{"compound": "InAl3TeSe3", "space_group": "Cm, monoclinic", "method": "rVV10", "reciprocal of the direction-averaged inverse hole effective mass [mₑ]": 0.281, "VRH shear modulus G [GPa]": 14.96, "Hill-averaged Young's modulus [GPa]": 38.00, "maximum zone-centre vibrational frequency of the computational cell [cm⁻¹]": 406.6, "polycrystalline Poisson's ratio ν (Hill average)": 0.270}
{"compound": "Co4P4SeS3", "space_group": "R3, rhombohedral", "method": "GGA-PBEsol", "reciprocal of the direction-averaged inverse hole effective mass [mₑ]": 0.450, "VRH shear modulus G [GPa]": 132.9, "Hill-averaged Young's modulus [GPa]": 317.1, "maximum zone-centre vibrational frequency of the computational cell [cm⁻¹]": 454.9, "enthalpy of mixing ΔH_mix from the P213 end members CoPSe and CoPS [meV per atom]": 12.22, "polycrystalline Poisson's ratio ν (Hill average)": 0.193}
{"compound": "LiZrRhSn", "space_group": "F-43m, cubic", "method": "MS2", "reciprocal of the direction-averaged inverse hole effective mass [mₑ]": 0.929}
{"compound": "CdAl2Se3Te", "space_group": "P1, triclinic", "method": "BEEF-vdW", "remark": "doubtful", "reciprocal of the direction-averaged inverse hole effective mass [mₑ]": 1.330}